First-principles data

Crystal	Space group	System	Method	Remark	Result
tungsten (W)	Im-3m	ordered Ag-for-W substitution (1 per 16 W sites), W15Ag (Pm-3m), neutral cell, [100] uniaxial tension with lateral and shear stresses relaxed	r2SCAN	-	elastic strain energy per atom under a tensile strain of 1% 1.8 meV/atom; elastic strain energy per atom under a tensile strain of 2.5% 10.8 meV/atom; elastic strain energy per atom under a tensile strain of 5% 40.0 meV/atom; elastic strain energy per atom under a tensile strain of 7.5% 82.8 meV/atom; elastic strain energy per atom under a tensile strain of 10% 133.9 meV/atom; elastic strain energy per atom under a tensile strain of 12.5% 187.7 meV/atom
scandium trialuminide (Al3Sc)	Pm-3m	L1₂ structure, shear on (111) along [-1-12], all other stresses relaxed	r2SCAN	-	energy increase ΔE relative to the unsheared crystal at 1.4% shear strain 0.9 meV/atom; energy increase ΔE relative to the unsheared crystal at 3.5% shear strain 5.6 meV/atom; energy increase ΔE relative to the unsheared crystal at 7% shear strain 21.8 meV/atom; energy increase ΔE relative to the unsheared crystal at 10.5% shear strain 47.5 meV/atom; energy increase ΔE relative to the unsheared crystal at 14% shear strain 79.5 meV/atom; energy increase ΔE relative to the unsheared crystal at 17.5% shear strain 115.1 meV/atom
VC	Fm-3m	in tension along [111], other stresses relaxed	r2SCAN	run without spin, though a magnetic state lies lower at the highest stress	elastic strain energy per atom under a tensile strain of 1% 1.4 meV/atom; elastic strain energy per atom under a tensile strain of 2.5% 8.7 meV/atom; elastic strain energy per atom under a tensile strain of 5% 34.4 meV/atom; elastic strain energy per atom under a tensile strain of 7.5% 75.5 meV/atom
aluminum arsenide (AlAs)	F-43m	sheared along [1-10] on (110), cell otherwise free to relax	r2SCAN	-	energy increase ΔE relative to the unsheared crystal at 42% shear strain 322.8 meV/atom; energy increase ΔE relative to the unsheared crystal at 45.5% shear strain 370.8 meV/atom; energy increase ΔE relative to the unsheared crystal at 49% shear strain 420.2 meV/atom; energy increase ΔE relative to the unsheared crystal at 52.5% shear strain 471.7 meV/atom
tin dioxide (SnO2)	P4_2/mnm	rutile-type structure, shear on (110) along [001], other stresses relaxed	r2SCAN	-	energy increase ΔE relative to the unsheared crystal at 21% shear strain 157.9 meV/atom; energy increase ΔE relative to the unsheared crystal at 24.5% shear strain 210.3 meV/atom; energy increase ΔE relative to the unsheared crystal at 28% shear strain 267.1 meV/atom; energy increase ΔE relative to the unsheared crystal at 31.5% shear strain 324.6 meV/atom
niobium trialuminide (NbAl3)	I4/mmm	D022 structure, [001] tensile loading, all other stress components relaxed to zero	r2SCAN	-	elastic strain energy per atom under a tensile strain of 1% 1.4 meV/atom; elastic strain energy per atom under a tensile strain of 2.5% 8.3 meV/atom; elastic strain energy per atom under a tensile strain of 5% 31.8 meV/atom; elastic strain energy per atom under a tensile strain of 7.5% 68.8 meV/atom; elastic strain energy per atom under a tensile strain of 10% 117.1 meV/atom; elastic strain energy per atom under a tensile strain of 12.5% 175.0 meV/atom
vanadium nitride (VN)	Fm-3m	under [111] uniaxial tensile stress	r2SCAN	in r2SCAN the structure is unstable, or nearly so, even before it's strained	elastic strain energy per atom under a tensile strain of 45% 1359.0 meV/atom; elastic strain energy per atom under a tensile strain of 47.5% 1485.8 meV/atom; elastic strain energy per atom under a tensile strain of 50% 1612.5 meV/atom; elastic strain energy per atom under a tensile strain of 52.5% 1738.6 meV/atom; elastic strain energy per atom under a tensile strain of 55% 1863.7 meV/atom; elastic strain energy per atom under a tensile strain of 57.5% 1987.0 meV/atom
hafnium disulfide (HfS2)	P-3m1	1T polytype, shearing of (0001) planes in the [-1100] direction, other stresses allowed to relax	r²SCAN+rVV10	the indices depend on the axes' setting, which may be turned 180° about c from the usual one	energy increase ΔE relative to the unsheared crystal at 1.4% shear strain 0.1 meV/atom; energy increase ΔE relative to the unsheared crystal at 3.5% shear strain 0.9 meV/atom; energy increase ΔE relative to the unsheared crystal at 7% shear strain 3.7 meV/atom; energy increase ΔE relative to the unsheared crystal at 10.5% shear strain 7.7 meV/atom; energy increase ΔE relative to the unsheared crystal at 12.2% shear strain 9.9 meV/atom; energy increase ΔE relative to the unsheared crystal at 14% shear strain 12.1 meV/atom
BP	F-43m	in tension along [110], other stresses relaxed	r2SCAN	-	elastic strain energy per atom under a tensile strain of 1% 1.5 meV/atom; elastic strain energy per atom under a tensile strain of 2.5% 8.7 meV/atom; elastic strain energy per atom under a tensile strain of 5% 32.9 meV/atom; elastic strain energy per atom under a tensile strain of 7.5% 70.2 meV/atom; elastic strain energy per atom under a tensile strain of 10% 118.2 meV/atom; elastic strain energy per atom under a tensile strain of 12.5% 174.8 meV/atom
germanium nitride (Ge3N4)	P6_3/m	β-Si3N4 prototype, sheared along [-12-10] on (0001), all other stresses zero	r2SCAN	-	energy increase ΔE relative to the unsheared crystal at 1.4% shear strain 0.5 meV/atom; energy increase ΔE relative to the unsheared crystal at 3.5% shear strain 3.3 meV/atom; energy increase ΔE relative to the unsheared crystal at 7% shear strain 13.4 meV/atom; energy increase ΔE relative to the unsheared crystal at 10.5% shear strain 29.9 meV/atom; energy increase ΔE relative to the unsheared crystal at 14% shear strain 52.8 meV/atom; energy increase ΔE relative to the unsheared crystal at 17.5% shear strain 81.9 meV/atom